OFR2 run on hexagonal Fe₃GaSn₂ (space group P6/mmm), neutral Sn on the Ga site (Sn_Ga), 36-atom cell, from the pure elements (remark: doubtful: it includes the strain energy of another functional's geometry) finished: defect formation energy = 0.2 eV
r2SCAN meta-GGA run on tetragonal CaGa₄V₂ (space group I4/mmm), neutral vanadium vacancy (Vac_V), 28-atom cell, from the pure elements (remark: doubtful: the cells may be in different spin or electronic states, so their differences needn't come from the stated change) finished: defect formation energy = -0.3 eV
r2SCAN+SOC run on tetragonal Au₄BiInSb₂ (space group I4/mmm), neutral In on the Bi site (In_Bi), 32-atom cell, from the pure elements (remark: doubtful: it includes the strain energy of another functional's geometry) finished: defect formation energy = -0.7 eV
r2SCAN meta-GGA run on monoclinic BiLa₃NP (space group P2₁/m), neutral P vacancy (V_P), 24-atom cell, from the pure elements finished: defect formation energy = 4.1 eV
PET-OMat-S (machine-learned potential) run on tetragonal AuCo₂Zr₃ (space group P4/mmm), neutral Zr on the Co site (Zr_Co), 24-atom cell, from the pure elements finished: defect formation energy = 1.7 eV
DFT (PBEsol) run on tetragonal ordered RbMg₀.₅Cd₀.₅F₃ (space group P4/mmm), neutral Cd vacancy (V_Cd), 40-atom cell, from the pure elements (remark: doubtful) finished: defect formation energy = 7.4 eV
SOGGA run on orthorhombic Cu₂GeTe₄Tl₂ (space group Fmm2), neutral Te vacancy (V_Te) (site 2 of 2), 36-atom cell, from the pure elements (remark: doubtful: it includes the strain energy of another functional's geometry) finished: defect formation energy = 1.4 eV
DFT (PBEsol) run on cubic BiHf₆Pt (space group Pm3̄), neutral Pt vacancy (V_Pt), 32-atom cell, from the pure elements finished: defect formation energy = 5.4 eV